Relaxed structures from a DFT study of an O vacancy near the interface of HfO2/SiO2 on Si(001) (model 2)

They can include metastable forms and reference structures, such as a clean host or a free molecule. Learned potentials proposed many of the starting structures, and made any amorphous part.

A periodic cell (H8Hf66O259Si244, charge +2), relaxed in HSE06:
577
Lattice="10.8885 10.8885 0 -10.8885 10.8885 0 -0.2638 -0.329 39.0348" pbc="T T T"
O -2.933 7.997 0.212
O 7.954 7.98 0.204
O 2.732 8.083 0.264
O -8.222 13.468 0.34
O 2.744 18.966 0.272
O 2.672 13.473 0.373
Si 1.644 6.912 0.61
Si -1.864 9.184 0.58
Si 9.018 9.171 0.571
Si 1.647 17.802 0.616
Si -1.92 3.438 0.742
Si -4.048 6.905 0.711
Si 6.842 6.88 0.689
Si 3.84 9.196 0.75
Si -9.318 12.329 0.745
Si -3.529 12.523 0.667
Si 7.353 12.512 0.652
Si -7.042 9.197 0.756
Si 1.584 12.327 0.771
Si -1.912 14.331 0.755
Si -7.132 14.596 0.785
Si 3.752 14.608 0.816
Si -0.114 8.031 1.758
Si -0.116 18.919 1.756
Si -2.862 5.245 1.921
Si -5.425 13.41 1.869
Si 5.468 13.41 1.868
Si -2.861 16.132 1.929
Si -0.117 2.54 1.975
Si -8.223 10.735 2.042
Si 8.09 10.757 2.049
Si -0.113 13.428 1.987
Si 2.625 5.313 2.051
Si -5.524 8.048 2.108
Si 5.364 8.033 2.084
Si 2.674 10.728 2.058
Si -2.796 10.763 2.06
Si 2.618 16.21 2.075
Si -1.423 6.636 3.208
Si -1.423 17.525 3.21
Si 1.215 3.95 3.34
Si 1.217 9.343 3.274
Si -6.796 12.089 3.315
Si 4.099 12.09 3.319
Si -4.198 14.807 3.33
Si 6.695 14.809 3.328
Si 1.216 20.237 3.268
Si 4.021 6.625 3.401
Si -4.188 9.441 3.417
Si 6.697 9.43 3.401
Si -1.367 12.036 3.403
Si 9.519 12.034 3.392
Si 1.213 14.839 3.355
Si 4.021 17.521 3.413
Si -2.773 7.998 4.636
Si -8.223 13.463 4.633
Si 2.668 13.462 4.638
Si -2.775 18.888 4.632
Si -0.122 5.312 4.681
Si 2.602 8.006 4.663
Si -0.047 10.674 4.739
Si -2.795 13.442 4.666
Si 8.097 13.441 4.662
Si -5.528 16.139 4.732
Si 5.363 16.139 4.732
Si -0.127 16.203 4.689
Si 2.599 18.902 4.665
Si -0.049 21.565 4.734
Si -5.544 10.757 4.772
Si 5.35 10.75 4.767
Si -1.457 3.923 6.034
Si -4.141 6.639 6.019
Si 1.265 6.645 6.035
Si 3.962 9.357 6.048
Si -9.561 12.079 6.016
Si 1.33 12.078 6.019
Si -1.462 14.813 6.038
Si -4.142 17.528 6.017
Si 1.264 17.537 6.036
Si -1.44 9.332 6.061
Si -6.929 9.36 6.052
Si -4.148 12.111 6.067
Si 6.744 12.107 6.063
Si -6.902 14.796 6.068
Si 3.99 14.797 6.069
Si -1.441 20.222 6.058
Si -0.06 2.549 7.358
Si -2.809 5.28 7.399
Si 2.623 5.287 7.4
Si -5.536 7.984 7.372
Si -0.078 7.981 7.418
Si 5.353 7.984 7.372
Si -8.255 10.725 7.422
Si -2.807 10.716 7.4
Si 2.636 10.722 7.421
Si 8.084 10.717 7.401
Si -0.061 13.438 7.358
Si -5.511 13.457 7.424
Si 5.381 13.454 7.421
Si -2.812 16.171 7.402
Si 2.624 16.178 7.399
Si -0.079 18.874 7.418
Si 1.274 3.911 8.743
Si -4.175 9.335 8.736
Si 6.716 9.335 8.735
Si -6.869 12.073 8.749
Si -1.428 12.087 8.73
Si 4.021 12.074 8.746
Si 9.461 12.088 8.732
Si 1.273 14.802 8.741
Si -1.447 6.622 8.76
Si 3.994 6.64 8.763
Si 1.272 9.351 8.772
Si -4.156 14.827 8.785
Si 6.735 14.824 8.783
Si -1.445 17.512 8.758
Si 3.994 17.53 8.763
Si 1.27 20.243 8.774
Si -0.104 5.251 10.108
Si -2.815 7.979 10.108
Si 2.642 8.005 10.145
Si -5.525 10.695 10.09
Si -0.129 10.687 10.101
Si 5.366 10.696 10.087
Si -8.225 13.447 10.079
Si 2.663 13.449 10.075
Si -2.747 13.472 10.116
Si 8.142 13.471 10.119
Si -0.103 16.141 10.107
Si -5.536 16.175 10.134
Si 5.353 16.173 10.131
Si -2.809 18.869 10.107
Si 2.64 18.894 10.144
Si -0.129 21.58 10.106
Si 1.233 6.618 11.449
Si -9.621 12.074 11.362
Si -4.122 12.057 11.377
Si 1.268 12.071 11.354
Si 6.766 12.057 11.378
Si -4.161 6.634 11.489
Si -1.49 9.334 11.499
Si -6.867 9.371 11.503
Si 4.024 9.373 11.499
Si -6.873 14.782 11.478
Si 4.014 14.784 11.475
Si -4.154 17.524 11.485
Si 1.233 17.508 11.45
Si -1.488 20.224 11.501
Si -1.411 3.936 11.557
Si -1.411 14.824 11.554
Si 5.445 13.378 12.749
Si 0.027 2.513 12.812
Si 2.603 5.264 12.78
Si -0.147 7.937 12.846
Si -2.854 10.737 12.83
Si 8.034 10.737 12.832
Si -8.304 10.768 12.757
Si 2.585 10.77 12.751
Si -5.439 13.378 12.753
Si 0.023 13.395 12.803
Si 2.603 16.155 12.782
Si -0.145 18.828 12.85
Si -2.843 5.289 12.914
Si -5.47 8.023 12.863
Si 5.433 8.032 12.855
Si -2.841 16.176 12.913
Si 4.019 6.616 14.063
Si 1.259 9.353 14.076
Si -6.914 12.131 14.076
Si -1.393 12.058 14.106
Si 3.972 12.132 14.076
Si 9.495 12.058 14.104
Si 4.003 17.503 14.09
Si 1.261 20.241 14.088
Si 1.382 3.843 14.233
Si -4.152 14.691 14.229
Si 1.379 14.723 14.218
Si 6.729 14.693 14.223
Si -1.543 6.679 14.34
Si -4.222 9.467 14.302
Si 6.67 9.472 14.313
Si -1.544 17.57 14.338
Si 2.822 8.161 15.324
Si -5.921 15.782 15.297
Si 4.961 15.77 15.306
Si -0.36 4.915 15.37
Si -8.079 8.165 15.362
Si -0.237 10.525 15.427
Si -7.482 13.996 15.409
Si 3.391 13.99 15.413
Si -0.354 15.805 15.353
Si -0.239 21.416 15.431
Si -2.513 2.644 15.523
Si -6.005 10.526 15.517
Si 4.877 10.53 15.523
Si -2.502 13.535 15.535
Si 8.29 8.448 15.684
Si -2.602 8.451 15.676
O -1.47 3.841 15.898
O -7.013 9.29 15.896
O 3.873 9.286 15.884
O -1.46 14.735 15.9
O -1.359 9.461 16.009
O -1.355 20.347 16.013
O 2.115 7.429 16.596
H -10.481 11.164 16.612
H 0.412 11.157 16.61
H 5.268 5.25 16.713
O 0.386 5.35 16.735
H 5.268 16.119 16.723
O 0.426 16.242 16.695
O 2.097 18.361 16.658
O -2.822 12.767 16.946
O 8.043 12.758 16.926
O -5.798 11.265 16.972
O 5.049 11.265 16.984
O -7.058 13.588 16.979
O 3.785 13.579 16.99
O -3.31 8.306 17.18
O 7.59 8.294 17.188
Si 1.188 6.483 17.481
Si 1.182 17.361 17.504
Si -6.217 12.547 17.878
Si 4.643 12.551 17.891
O 0.057 7.431 18.153
O 0.02 18.235 18.213
Si -3.263 12.322 18.434
Si 7.599 12.317 18.414
O 2.113 5.636 18.519
O -3.268 10.68 18.533
O 7.583 10.68 18.516
O 2.103 16.492 18.528
Si -3.316 9.073 18.603
Si 7.585 9.071 18.608
O -4.79 12.909 18.608
O 6.08 12.921 18.594
O -6.951 7.326 19.083
O 3.906 7.414 19.073
O -7.292 12.329 19.107
O 3.594 12.359 19.151
O -6.802 9.881 19.366
O 4.151 9.938 19.423
O -2.249 1.997 19.533
O -4.578 8.538 19.51
O -2.054 8.485 19.482
O 6.331 8.52 19.518
O -2.018 19.439 19.478
Si -0.528 7.886 19.56
O -2.227 12.89 19.558
Si -0.544 18.764 19.605
Si 3.072 6.166 19.68
Si 3.06 16.999 19.698
Si -6.156 8.493 19.852
Si 4.758 8.523 19.874
O 4.168 5.139 20.237
Si -7.262 11.17 20.192
Si 3.64 11.208 20.244
O 0.537 8.783 20.312
O 4.116 15.941 20.272
O 0.565 19.637 20.324
O -0.879 6.551 20.472
O -0.391 3.705 20.6
O -0.397 14.645 20.604
O -0.915 17.466 20.578
O -4.178 5.77 20.692
Si -1.237 2.311 20.779
Si -1.232 13.245 20.812
O -4.122 16.654 20.786
O 2.032 6.559 20.891
O 2.021 17.412 20.911
O -0.172 1.051 20.957
O -8.656 10.74 20.953
O 2.234 10.753 20.976
O -0.151 12.004 21.031
Si 5.391 15.938 21.261
Si -5.496 15.971 21.282
O -6.673 8.336 21.406
O 4.251 8.342 21.427
O -6.286 11.523 21.416
Hf -2.67 6.743 21.488
O 4.583 11.56 21.495
Hf 1.97 8.483 21.677
O -5.345 14.424 21.685
O 5.6 14.403 21.69
Hf -2.645 17.592 21.662
Hf 1.987 19.356 21.697
Hf 0.194 5.219 21.777
O -3.885 10.487 21.843
Hf 0.248 16.105 21.82
O 6.973 10.473 21.885
Si -9.885 11.379 21.899
Si 1.024 11.403 21.949
O -2.081 2.345 22.177
O -2.099 13.308 22.195
O -1.848 8.673 22.293
O -1.827 19.569 22.349
Si -5.255 11.081 22.532
O -1.78 5.476 22.613
O -4.121 7.894 22.57
O 6.786 7.904 22.649
Si 5.621 11.086 22.595
O -10.182 9.971 22.706
O 0.69 9.977 22.714
O -5.824 5.693 22.787
O 5.042 5.72 22.8
Si -3.289 9.292 22.758
Si 7.623 9.307 22.802
O -1.729 16.303 22.763
O 1.584 1.579 22.901
O 0.565 7.29 22.919
O 1.653 12.442 22.974
O 0.584 18.176 22.982
O 2.034 4.958 23.108
O -0.002 14.628 23.133
O -0.078 3.817 23.169
O 2.064 15.867 23.162
O -7.985 8.139 23.522
O 2.887 8.137 23.494
O -4.923 12.349 23.504
Hf -5.978 7.714 23.618
Hf 4.89 7.717 23.624
O -5.618 9.92 23.629
O 5.979 12.35 23.565
Hf -5.535 14.437 23.614
Hf 5.38 14.474 23.616
O 5.247 9.938 23.707
Hf -1.827 3.246 23.898
Hf -0.527 8.758 23.927
Hf -1.798 14.237 23.904
Hf -0.465 19.657 23.992
Hf 1.571 3.152 24.123
Hf 1.625 14.054 24.164
O -3.703 3.962 24.29
O -3.011 9.844 24.262
O 7.872 9.875 24.301
O -7.246 13.72 24.348
O -3.729 14.869 24.268
Hf 1.987 6.494 24.407
O 3.703 13.736 24.391
Hf 2.002 17.401 24.48
O -1.955 7.595 24.934
O -1.898 18.524 24.947
O -0.168 2.358 25.209
O 3.827 6.57 25.184
O 3.862 17.442 25.193
O 6.141 7.532 25.314
O -4.734 7.575 25.275
Hf -4.29 11.306 25.277
Hf 6.592 11.301 25.326
O 8.225 12.692 25.257
O -2.64 12.763 25.256
O -0.097 13.294 25.272
O 0.682 5.215 25.402
O -0.193 10.152 25.384
O 0.67 16.11 25.408
O -0.048 21.083 25.403
O 0.643 7.75 25.501
O 0.695 18.694 25.619
O -1.767 4.432 25.879
O -5.685 15.278 25.889
O 5.271 15.315 25.93
O -1.8 15.358 25.906
Hf -0.884 6.292 26.092
Hf -0.894 17.18 26.143
O 1.986 3.284 26.153
O -5.094 12.876 26.197
O 2.081 14.288 26.187
Hf -1.135 0.801 26.291
Hf -3.243 8.637 26.316
Hf -1.115 11.756 26.302
O 5.853 12.887 26.297
Hf -3.679 3.643 26.412
Hf 7.599 8.561 26.368
O -5.251 10.043 26.444
Hf -3.728 14.494 26.375
O 5.636 10.019 26.542
Hf -7.012 13.647 26.463
Hf 3.952 13.738 26.512
O -2.762 10.599 26.615
Hf 5.231 6.297 26.746
O 8.124 10.517 26.668
Hf -5.614 6.361 26.758
Hf 0.184 3.668 27.025
Hf 0.735 9.162 27.085
Hf 0.279 14.574 27.086
Hf 1.097 20.259 27.08
O -7.596 11.861 27.222
O -1.405 7.987 27.347
O -7.893 8.865 27.291
O 2.726 8.933 27.268
O 3.333 11.957 27.271
O -1.765 18.567 27.427
O -3.92 5.32 27.503
O -4.008 16.123 27.526
O -1.202 2.288 27.675
O -1.088 13.208 27.738
O -4.314 7.789 27.808
O 0.032 0.026 27.876
O -0.292 5.534 27.869
O 6.487 7.795 27.918
Hf 4.181 10.207 27.925
O 0.022 10.865 27.863
O -0.214 16.405 27.92
Hf -6.438 10.208 28.13
O 3.853 6.276 28.179
O 3.871 17.111 28.196
O -3.595 13.682 28.288
O 7.343 13.866 28.37
O -7.113 14.353 28.368
O 3.923 14.354 28.45
O 1.048 2.668 28.544
O 1.231 13.506 28.547
O 0.764 18.951 28.532
O 0.85 7.97 28.71
O -4.455 10.159 29.083
O 4.989 11.597 29.222
Hf -8.099 12.618 29.196
Hf 2.743 18.562 29.214
Hf -0.953 7.195 29.316
Hf 2.804 7.686 29.279
O -8.442 10.395 29.309
O -6.221 11.85 29.339
Hf 2.934 12.66 29.303
Hf -1.008 18.082 29.307
Hf -0.45 1.354 29.445
O 4.586 8.711 29.434
O 2.577 10.505 29.406
O -6.427 8.62 29.531
O 8.479 11.511 29.524
Hf -0.325 12.228 29.479
Hf -3.703 15.335 29.504
Hf -3.709 4.659 29.554
Hf -4.236 12.169 29.571
Hf 6.681 12.454 29.639
O -2.225 11.645 29.672
O -2.023 5.582 29.814
Hf -4.456 8.234 29.828
O -2.115 16.474 29.8
Hf 6.358 7.869 29.948
O 5.859 5.927 29.975
O -5.014 6.105 29.978
O -2.328 8.488 30.042
Hf 4.076 4.622 30.057
O 8.408 8.436 30.057
Hf 4.123 15.65 30.081
O -5.199 14.068 30.263
O 5.709 14.148 30.331
O 2.726 6.016 30.474
O 2.66 16.898 30.457
O -9.542 12.179 30.555
O 1.451 12.224 30.621
O -0.321 10.456 30.815
O 10.442 10.482 30.784
O 2.873 3.175 30.864
O 2.965 14.112 30.924
O -0.482 2.891 31.048
O -0.117 6.555 31.017
O -0.396 13.794 31.028
O -0.17 17.406 30.992
O 1.903 19.166 31.035
O 2.072 8.311 31.126
Hf -9.25 10.243 31.233
Hf -2.316 10.339 31.294
Hf 1.717 10.28 31.29
Hf 8.484 10.373 31.306
O -3.002 14.682 31.325
O -3.02 3.919 31.37
O 6.66 9.335 31.54
O -3.835 11.993 31.515
Hf -1.16 4.816 31.598
O 7.16 12.126 31.556
Hf -1.186 15.66 31.557
O -4.067 9.205 31.674
Hf 1.292 2.735 32.054
O -7.507 10.469 32.084
O 3.472 10.625 32.078
Hf 1.354 13.666 32.091
O -5.933 15.596 32.13
Hf 1.607 6.608 32.247
O 4.999 15.676 32.182
Hf 1.555 17.489 32.229
Hf -4.688 13.754 32.334
O 0.822 4.649 32.448
O 5.511 7.399 32.385
Hf 6.247 13.872 32.431
O 0.793 15.549 32.466
O -5.49 7.469 32.634
O -9.77 11.634 32.947
O -6.129 12.529 32.914
Si 6.187 8.773 33.02
O 1.16 11.646 32.984
Si 4.822 6.03 33.084
Si -4.669 8.775 33.137
O 4.924 12.536 33.051
Si -6.127 6.067 33.194
O -1.862 5.458 33.297
O 3.279 6.348 33.293
O -2.001 10.398 33.252
O 8.83 10.41 33.252
Si -6.671 11.077 33.313
O -1.887 16.267 33.268
O 3.187 17.166 33.31
Si 4.28 11.11 33.369
O 0.665 7.686 33.592
O 0.622 18.588 33.57
O -5.562 9.972 33.747
O 5.271 9.871 33.754
O 7.43 8.446 34.007
O -3.442 8.474 34.154
O -4.264 14.289 34.161
O 6.697 14.352 34.252
O 1.538 2.651 34.385
O 5.71 5.858 34.402
O 1.598 13.554 34.41
O -5.298 5.832 34.541
Si -9.214 11.846 34.46
Si 1.715 11.861 34.491
Si 8.53 9.542 34.592
Si -2.304 9.576 34.62
O -7.711 11.309 34.572
O 3.221 11.327 34.609
Si -1.624 16.064 34.84
Si -1.625 5.242 34.872
O -0.714 3.887 35.012
O -0.684 14.734 35.002
Si 0.108 7.717 35.098
Si 0.068 18.583 35.076
O -0.919 8.965 35.211
Si -4.454 15.514 35.178
O -0.982 19.816 35.19
Si -4.448 4.669 35.279
O -0.781 6.437 35.502
O -0.813 17.289 35.459
Si 0.774 3.606 35.556
Si 0.803 14.497 35.569
O -2.983 5.168 35.731
O -10.103 11.298 35.666
O 0.817 11.321 35.693
O -2.983 15.938 35.688
O 1.631 4.928 35.78
O 7.843 10.325 35.84
O -2.97 10.406 35.848
O 1.631 15.833 35.781
O 1.392 7.585 36.105
O 1.349 18.47 36.092
O -5.411 15.227 36.431
O 5.53 15.208 36.551
Si 1.939 6.197 36.773
Si 1.933 17.1 36.771
O 0.68 2.679 36.865
O 0.727 13.586 36.891
O -1.393 1.039 37.033
Si 0.205 1.131 37.013
O 3.551 6.191 36.962
Si 0.246 12.04 37.045
O 3.548 17.09 36.952
O -1.351 11.973 37.098
Si 8.324 10.836 37.306
Si -2.527 10.877 37.331
Si 4.696 5.194 37.555
Si 4.682 16.107 37.595
O -3.753 11.581 38.139
O 7.116 11.558 38.126
O 1.13 5.923 38.157
O 8.982 9.631 38.181
O -1.89 9.653 38.197
O 1.132 16.824 38.16
O -10.073 11.369 38.343
H -1.805 3.487 38.389
O 3.981 4.075 38.445
O 5.776 6.045 38.395
O -5.152 6.1 38.431
O 0.859 11.366 38.36
H -1.8 14.385 38.404
O 3.936 15.008 38.48
H -6.673 9.457 38.581
H 4.203 9.464 38.576
